Compound  Space group  Case  Functional  Theoretical maximum gap around the Fermi energy [eV]  Theoretical HOMO-LUMO gap [eV]
MgZrIrAl  F-43m  Ga_{Al}, 12.5% Ga doping  DD-r2SCANH  1.364  1.364